First-principles data

[PBEsol] strontium magnesium iridium antimonide (Sr2MgIr3Sb4) (P-4m2), neutral Sb(Ir) (4-fold site), 30-site supercell: density of states within about 0.4 eV of the Fermi level = 0.394 states/eV per atom